{"formula": "reaction Ru(Cp)* + H* → Ru* + CpH* on Ru(10-15)", "xc": "r2SCAN+rVV10//rev-vdW-DF2", "remark": "this method puts whole depositions too far uphill", "energy change of the surface reaction, each species adsorbed on its own [eV]": 0.90}
{"formula": "bare Mo(110) slab", "case": "reaction MoCl5 → MoCl4* + Cl* at a full inhibitor layer of tris(dimethylamino)(methyl)silane (bound by SiMe(NMe2)3 → SiC5H15N2* + C2H6N*; 1.3 per nm²), less one molecule per cell,, surface cell area 1.54 nm²", "xc": "r2SCAN+rVV10", "remark": "not checked against measurements; other bonds change too", "reaction energy from the separated reactants to the adsorbed products [eV]": -8.00}
{"formula": "amorphous SiO2 surface with an OH density of 4.1 nm⁻²", "case": "reaction MoF6 → MoF5* + F* at a full inhibitor layer of acetic acid (bound by AcOH + OH* → C2H3O2* + H2O; 3.4 per nm²), less one molecule per cell,, surface cell area 1.45 nm²", "xc": "HSE06-D3(BJ)//r2SCAN+rVV10", "remark": "not checked against measurements; one patch of a glass that a learned potential made; the slab has a lower form", "reaction energy from the separated reactants to the adsorbed products [eV]": -0.06}